According to r2SCAN, orthorhombic Fe4MnPt3 (Pmmm, No. 47) has a bulk modulus of 185 GPa. At the rev-vdW-DF2 level, WV2Se4Te2 (P3m1) (no spin) shows a volume of 22.2 Å³/atom. According to HSE06, rhombohedral HgMn3S2Te2 (R3m, No. 160) has a net moment of 1.88 μB/atom. According to PET-OMat-S (machine-learned potential), hexagonal Al2AuNi3 (P6/mmm, No. 191) has a lowest optical phonon at the zone centre (negative if imaginary) of -25.75 cm⁻¹. At the PET-OMat-S (machine-learned potential) level, hexagonal AgNiS2 (P6_3/mmc, No. 194) (+2.25% biaxial strain in the (0001) plane) shows an energy relative to the unstrained cell of 6.032 meV/atom and a mean in-plane stress, positive in tension of 2.313 GPa. At the HSE06 level, Ca2Co3Au (R-3m) shows a density of states within about 0.2 eV of the Fermi level of 0.222 states/eV per atom, a spin polarisation near the Fermi level of 13.08 % and a largest spin moment on one atom of 1.909 μB. At the r2SCAN level, monoclinic ordered GeS0.5Se0.5Te (P2, No. 3) (on the lattice of Sn2SSeTe2) shows an onset of strong absorption (10 per μm) of 1.084 eV, a reflectance at 589 nm of 46.86 %, a refractive index at 589 nm of 3.005, an extinction coefficient at 589 nm of 2.565, a refractive index at 193 nm of 1.486 and an extinction coefficient at 193 nm of 1.784. According to PBEsol, tetragonal FeTi4 (I4/m, No. 87) has a density of states within about 0.2 eV of the Fermi level of 1.296 states/eV per atom.